Calculated properties

a shorted capacitor of polar (Pca21) Hf0.5Zr0.5O2 (001) between W(110) electrodes, 8 cation planes thick, ordered alloy, bcc W strained to fit the film, abrupt single-domain model, polarization counted from cubic fluorite, with Nb in place of the metal of the electrode's first plane at its top interface, polarized away from the top interface; RPBE on r2SCAN+rVV10 geometries (remark: the same calculation in HSE06 missed its lab check); electron SBH at the interface on the tail side of the polarization vector 1.01 eV; electron barrier height for polarization directed toward the interface 1.81 eV; p-type Schottky barrier with polarisation pointing away from the interface 3.17 eV; hole barrier Φ_h at the interface with positive bound polarization charge 2.36 eV
orthorhombic (Pca2_1) Hf₀.₅Zr₀.₅O₂(001) ferroelectric capacitor with Ti-terminated TiN(111) electrodes at zero bias, 8 cation planes thick, ordered alloy, rock-salt TiN strained to fit the film, abrupt single-domain model, polarization counted from cubic fluorite, with Y in place of all the outermost cations and 1/2 O removed for each outermost cation at its top interface, polarized toward the top interface; PBEsol on r2SCAN+rVV10 geometries (remark: the same calculation in HSE06 missed its lab check); electron SBH at the interface on the tail side of the polarization vector 0.68 eV; electron barrier height for polarization directed toward the interface 0.45 eV; p-type Schottky barrier with polarisation pointing away from the interface 3.34 eV; hole barrier Φ_h at the interface with positive bound polarization charge 3.58 eV
ferroelectric Pca2_1 Hf₀.₅Zr₀.₅O₂(111) film sandwiched between Re(0001) electrodes under short-circuit conditions, film thickness 6 cation planes, ordered cation arrangement, misfit strain taken up by hcp Re, sharp interfaces, no domain walls, P measured from cubic fluorite; HSE06 band edges on the r2SCAN+rVV10 line-up (remark: this method missed its lab check); electron SBH at the interface on the tail side of the polarization vector 2.07 eV; electron barrier height for polarization directed toward the interface 2.22 eV; p-type Schottky barrier with polarisation pointing away from the interface 3.68 eV; hole barrier Φ_h at the interface with positive bound polarization charge 3.52 eV
tetragonal (P4mm) PbZr₀.₅Ti₀.₅O₃(001) sandwiched between short-circuited Ir(001) electrodes, 16 cation planes thick, ending in (Zr,Ti)O2 below and PbO above, ordered alloy, fcc Ir strained to fit the film, abrupt single-domain model, polarized away from the top interface; PBEsol on r2SCAN+rVV10 geometries (remark: the same calculation in HSE06 missed its lab check; a band edge is near the Fermi level in r2SCAN+rVV10, so carriers may spill into the film); electron SBH at the interface on the tail side of the polarization vector 1.25 eV; electron barrier height for polarization directed toward the interface 0.09 eV; p-type Schottky barrier with polarisation pointing away from the interface 1.15 eV; hole barrier Φ_h at the interface with positive bound polarization charge 2.31 eV
hexagonal wurtzite AlN(0001) slab between the Ti-terminated (111) surfaces of two TiN electrodes shorted together, 8 cation planes thick, rock-salt TiN strained to fit the film, abrupt single-domain model, with 1 N added for each outermost cation at its top interface, polarized away from the top interface; LDA on r2SCAN+rVV10 geometries (remark: the same calculation in HSE06 missed its lab check; an electrode reconstructed); electron SBH at the interface on the tail side of the polarization vector 3.49 eV; electron barrier height for polarization directed toward the interface 2.33 eV; p-type Schottky barrier with polarisation pointing away from the interface 0.80 eV; hole barrier Φ_h at the interface with positive bound polarization charge 1.96 eV
P4mm PbTiO₃(001) ferroelectric capacitor with SrO-terminated SrRuO₃(001) top and bottom electrodes in short circuit, 17 cation planes thick, ending in TiO2, cubic perovskite SrRuO3 strained to fit the film, abrupt single-domain model, with Nb in place of all the outermost cations at its top interface, polarized away from the top interface, reached by spontaneous reversal from the opposite polarity; PBEsol on r2SCAN+rVV10 geometries (remark: the same calculation in HSE06 missed its lab check; sensitive to the k-mesh; carriers spilled into the film in r2SCAN+rVV10, so barriers and fields reflect a pinned band edge, not the interface; electrons in the film probably pin an interface's barrier); electron SBH at the interface on the tail side of the polarization vector 0.26 eV; electron barrier height for polarization directed toward the interface -0.32 eV; p-type Schottky barrier with polarisation pointing away from the interface 1.40 eV; hole barrier Φ_h at the interface with positive bound polarization charge 1.98 eV
tetragonal (P4mm) PbTiO₃(001) sandwiched between short-circuited Rh(001) electrodes, 16 cation planes, TiO₂/PbO terminated (bottom/top), fcc Rh electrodes strained to the film, abrupt monodomain model, P pointing away from the top interface; TASK on r2SCAN+rVV10 geometries (remark: the same calculation in HSE06 missed its lab check; carriers spilled into the film in r2SCAN+rVV10, so barriers and fields reflect a pinned band edge, not the interface); electron SBH at the interface on the tail side of the polarization vector 1.12 eV; electron barrier height for polarization directed toward the interface -0.41 eV; p-type Schottky barrier with polarisation pointing away from the interface 1.36 eV; hole barrier Φ_h at the interface with positive bound polarization charge 2.90 eV
ferroelectric Pca2_1 Hf₀.₅Zr₀.₅O₂(111) film sandwiched between Ru(0001) electrodes under short-circuit conditions, 6 cation monolayers, chemically ordered alloy, epitaxially strained hcp Ru, ideal abrupt monodomain, nonpolar reference cubic fluorite, Nb substituted for the electrode metal in the plane next to the film at the top interface, P pointing into the top interface; LDA on r2SCAN+rVV10 geometries (remark: the same calculation in HSE06 missed its lab check; the film became distorted at an interface); electron SBH at the interface on the tail side of the polarization vector 1.45 eV; electron barrier height for polarization directed toward the interface 0.97 eV; p-type Schottky barrier with polarisation pointing away from the interface 2.52 eV; hole barrier Φ_h at the interface with positive bound polarization charge 3.00 eV
hexagonal wurtzite Al₀.₆₇Sc₀.₃₃N(0001) slab between the Ti-terminated (111) surfaces of two TiN electrodes shorted together, 8 cation planes thick, ordered alloy with zigzag chains of the minority cation, rock-salt TiN strained to the film, abrupt single-domain model, Pt replacing the metal in the electrode's first plane at the top interface, P pointing toward the top interface; PBEsol with a finer k-mesh on r2SCAN+rVV10 geometries (remark: the same calculation in HSE06 missed its lab check; the electrode is strained by up to 5.6%; an electrode reconstructed); electron SBH at the interface on the tail side of the polarization vector 0.49 eV; electron barrier height for polarization directed toward the interface 1.97 eV; p-type Schottky barrier with polarisation pointing away from the interface 2.40 eV; hole barrier Φ_h at the interface with positive bound polarization charge 0.92 eV
shorted capacitor of wurtzite Al0.67Sc0.33N (0001) on Pt(111) and under Hf-ended HfN(111), 8 cation planes thick, ordered alloy with zigzag chains of the rarer cation, fcc Pt and rock-salt HfN strained to fit the film, abrupt single-domain model, polarized toward the top interface; TASK on r2SCAN+rVV10 geometries (remark: the same calculation in HSE06 missed its lab check); electron SBH at the interface on the tail side of the polarization vector 2.12 eV; electron barrier height for polarization directed toward the interface 0.62 eV; p-type Schottky barrier with polarisation pointing away from the interface 1.50 eV; hole barrier Φ_h at the interface with positive bound polarization charge 3.00 eV
orthorhombic (Pca2_1) Hf₀.₅Zr₀.₅O₂(001) ferroelectric capacitor with O-terminated IrO₂(100) electrodes at zero bias, 8 cation planes thick, ordered alloy, rutile IrO2 strained to fit the film, abrupt single-domain model, polarization counted from cubic fluorite, with 1/2 O removed for each outermost cation at its top interface, polarized toward the top interface; LDA on r2SCAN+rVV10 geometries (remark: the same calculation in HSE06 missed its lab check; an electrode reconstructed; the film became distorted at an interface); electron SBH at the interface on the tail side of the polarization vector 3.09 eV; electron barrier height for polarization directed toward the interface 1.36 eV; p-type Schottky barrier with polarisation pointing away from the interface 0.89 eV; hole barrier Φ_h at the interface with positive bound polarization charge 2.62 eV
short-circuited RuO₂(100)/HfO₂(001)/RuO₂(100) capacitor with O-terminated electrodes and monoclinic P21/c HfO₂, 8 cation planes thick, clamped to the polar phase's lattice, twofold axis a along the polar phase's long axis, rutile RuO2 strained to fit the film, single domain; RPBE on r2SCAN+rVV10 geometries (remark: the same calculation in HSE06 missed its lab check; an electrode reconstructed; an interface reacted); conduction band offset from the electrode Fermi level, mean of both interfaces 2.78 eV; Φ_Bp (mean of top and bottom interfaces) 1.45 eV
wurtzite-phase Al₀.₆₇Sc₀.₃₃N(0001) layer between two molybdenum (110) contacts held at the same potential, 8 cation planes thick, ordered alloy with zigzag chains of the rarer cation, bcc Mo strained to fit the film, abrupt single-domain model, with Al in place of the metal of the electrode's first plane at its top interface, polarized toward the top interface; TASK on r2SCAN+rVV10 geometries (remark: the same calculation in HSE06 missed its lab check; an electrode reconstructed); electron SBH at the interface on the tail side of the polarization vector 1.38 eV; electron barrier height for polarization directed toward the interface 1.77 eV; p-type Schottky barrier with polarisation pointing away from the interface 2.61 eV; hole barrier Φ_h at the interface with positive bound polarization charge 2.22 eV
shorted capacitor of polar (Pca21) Hf0.5Zr0.5O2 (001) on Ti-ended TiN(111) and under Nb-ended NbN(111), 8 cation planes thick, ordered alloy, rock-salt TiN and rock-salt NbN strained to fit the film, abrupt single-domain model, polarization counted from cubic fluorite, polarized toward the top interface; PBEsol with a finer k-mesh on r2SCAN+rVV10 geometries (remark: the same calculation in HSE06 missed its lab check; an electrode reconstructed; a band edge may be pinned at the Fermi level; electrons in the film probably pin an interface's barrier); electron SBH at the interface on the tail side of the polarization vector 0.68 eV; electron barrier height for polarization directed toward the interface 0.31 eV; p-type Schottky barrier with polarisation pointing away from the interface 3.34 eV; hole barrier Φ_h at the interface with positive bound polarization charge 3.72 eV
Al(001) top electrode / P4mm BaTiO₃(001) / SrO-terminated SrRuO₃(001) bottom electrode stack under short-circuit conditions, slab of 17 cation planes, TiO₂-terminated, cubic perovskite SrRuO₃ and fcc Al strained to fit the film, sharp single-domain model, P directed toward the bottom interface after spontaneous reversal of the starting upward P; PBEsol on r2SCAN+rVV10 geometries (remark: the same calculation in HSE06 missed its lab check; an electrode reconstructed; carriers spilled into the film in r2SCAN+rVV10, so barriers and fields reflect a pinned band edge, not the interface); electron SBH at the interface on the tail side of the polarization vector -0.32 eV; electron barrier height for polarization directed toward the interface 0.04 eV; p-type Schottky barrier with polarisation pointing away from the interface 2.15 eV; hole barrier Φ_h at the interface with positive bound polarization charge 1.80 eV
tetragonal (P4mm) PbZr₀.₅Ti₀.₅O₃(001) sandwiched between short-circuited V(001) electrodes, 16 cation planes thick, ending in (Zr,Ti)O2 below and PbO above, ordered alloy, bcc V strained to fit the film, single domain, polarized away from the top interface; PBEsol on r2SCAN+rVV10 geometries (remark: the same calculation in HSE06 missed its lab check; the electrode is strained by up to 5.3%; an interface reacted; carriers spilled into the film in r2SCAN+rVV10, so barriers and fields reflect a pinned band edge, not the interface); electron SBH at the interface on the tail side of the polarization vector 1.02 eV; electron barrier height for polarization directed toward the interface -0.32 eV; p-type Schottky barrier with polarisation pointing away from the interface 1.39 eV; hole barrier Φ_h at the interface with positive bound polarization charge 2.74 eV
capacitor stack at 0 V (film: wurtzite Al₀.₈₆B₀.₁₄N (0001), both electrodes: Ru (0001)), 8 cation layers thick, ordered alloy with zigzag minority-cation chains, hcp Ru strained to match the film, single domain; PBEsol with a finer k-mesh on r2SCAN+rVV10 geometries (remark: the same calculation in HSE06 missed its lab check; an interface reacted); electron SBH at the interface on the tail side of the polarization vector 2.45 eV; electron barrier height for polarization directed toward the interface 3.07 eV; p-type Schottky barrier with polarisation pointing away from the interface 2.04 eV; hole barrier Φ_h at the interface with positive bound polarization charge 1.42 eV
hexagonal wurtzite Ga₀.₆₇Sc₀.₃₃N(0001) slab between the Hf-terminated (111) surfaces of two HfN electrodes shorted together, 8 cation monolayers, zigzag-chain minority-cation order, rs-HfN epitaxially strained to the film, single-domain state; HSE06 band edges on the r2SCAN+rVV10 line-up (remark: this method missed its lab check; an interface reacted; sensitive to the k-mesh); electron SBH at the interface on the tail side of the polarization vector 1.73 eV; electron barrier height for polarization directed toward the interface 1.44 eV; p-type Schottky barrier with polarisation pointing away from the interface 2.54 eV; hole barrier Φ_h at the interface with positive bound polarization charge 2.83 eV
shorted capacitor of polar (Pca21) Hf0.5Zr0.5O2 (001) on Ti-ended TiN(111) and under Ir(111), 8 cation planes thick, ordered alloy, rock-salt TiN and fcc Ir strained to fit the film, abrupt single-domain model, polarization counted from cubic fluorite, polarized toward the top interface; RPBE on r2SCAN+rVV10 geometries (remark: the same calculation in HSE06 missed its lab check; the top electrode is strained by up to 6.9%); electron SBH at the interface on the tail side of the polarization vector 1.02 eV; electron barrier height for polarization directed toward the interface 2.67 eV; p-type Schottky barrier with polarisation pointing away from the interface 3.18 eV; hole barrier Φ_h at the interface with positive bound polarization charge 1.53 eV
a shorted capacitor of wurtzite Al0.67Sc0.33N (0001) on Al(111) and under Ru(0001), 8 cation planes thick, ordered alloy with zigzag chains of the rarer cation, fcc Al and hcp Ru strained to fit the film, abrupt single-domain model, polarized toward the top interface; HSE06 band edges on the r2SCAN+rVV10 line-up (remark: this method missed its lab check; an electrode reconstructed); electron SBH at the interface on the tail side of the polarization vector 1.44 eV; electron barrier height for polarization directed toward the interface 2.18 eV; p-type Schottky barrier with polarisation pointing away from the interface 2.92 eV; hole barrier Φ_h at the interface with positive bound polarization charge 2.17 eV
wurtzite-phase AlN(0001) layer between two platinum (111) contacts held at the same potential, 8 cation planes thick, fcc Pt strained to fit the film, abrupt single-domain model, with 1 N removed and 1 O added for each outermost cation at its top interface, polarized toward the top interface; PBEsol on r2SCAN+rVV10 geometries (remark: the same calculation in HSE06 missed its lab check; an electrode reconstructed); electron SBH at the interface on the tail side of the polarization vector 2.90 eV; electron barrier height for polarization directed toward the interface 0.50 eV; p-type Schottky barrier with polarisation pointing away from the interface 1.24 eV; hole barrier Φ_h at the interface with positive bound polarization charge 3.64 eV
FE PbTiO₃ (tetragonal, P4mm, (001) orientation) between the Ru-terminated faces of two RuAl(001) electrodes shorted together, 16 cation planes, TiO₂/PbO terminated (bottom/top), CsCl-type RuAl electrodes strained to the film, abrupt monodomain model, P pointing toward the top interface; RPBE on r2SCAN+rVV10 geometries (remark: the same calculation in HSE06 missed its lab check; the electrode is strained by up to 8.0%); electron SBH at the interface on the tail side of the polarization vector 0.64 eV; electron barrier height for polarization directed toward the interface 0.40 eV; p-type Schottky barrier with polarisation pointing away from the interface 1.14 eV; hole barrier Φ_h at the interface with positive bound polarization charge 1.37 eV
a shorted capacitor of polar (Pca21) Hf0.5Zr0.5O2 (111) between Pt(111) electrodes, 6 cation planes thick, ordered alloy, fcc Pt strained to fit the film, abrupt single-domain model, polarization counted from cubic fluorite, with 1/2 O removed and 1/2 N added for each outermost cation at its top interface, polarized toward the top interface; PBEsol on r2SCAN+rVV10 geometries (remark: the same calculation in HSE06 missed its lab check; an electrode reconstructed); electron SBH at the interface on the tail side of the polarization vector 2.08 eV; electron barrier height for polarization directed toward the interface 1.91 eV; p-type Schottky barrier with polarisation pointing away from the interface 1.95 eV; hole barrier Φ_h at the interface with positive bound polarization charge 2.12 eV
short-circuited capacitor of wurtzite Al₀.₆₇Sc₀.₃₃N (0001) between a Pt(111) bottom electrode and an Au(111) top electrode, 8 cation planes thick, ordered alloy with zigzag chains of the rarer cation, fcc Pt and fcc Au strained to fit the film, abrupt single-domain model, polarized toward the top interface; TASK on r2SCAN+rVV10 geometries (remark: the same calculation in HSE06 missed its lab check); electron SBH at the interface on the tail side of the polarization vector 2.24 eV; electron barrier height for polarization directed toward the interface 1.84 eV; p-type Schottky barrier with polarisation pointing away from the interface 1.58 eV; hole barrier Φ_h at the interface with positive bound polarization charge 1.98 eV